Calculated properties

Task: estimate the PW6B95-D3(BJ)//ωB97X-D3(BJ) result for the gas-phase formation of SiHBrCl2 and BBr2Cl from SiHCl3 and BBr3 via ligand exchange (remark: not checked against measurements).
Answer: enthalpic barrier at 298 K from infinitely separated reactants along the singlet reaction path 113.8 kJ mol⁻¹